crystal & system & theory & remark & log k (base 10, k in s⁻¹) for the surface reaction from the adsorbed state at 250 °C \\
\hline
α-cristobalite SiO$_2$(101) with a surface OCH$_3$ density of 4.9 nm⁻² & reaction BuSH → SBu* + H* (by S-H scission, opening one of the surface's Si-O bonds; BuSH = butanethiol), supercell area 1.63 nm², p$_{gas}$ = 10 Pa & transition-state theory on ωB97M-V//r²SCAN+rVV10 & r2SCAN+rVV10 missed its lab check on sticking probabilities; with estimated vibrations & -8.5 \\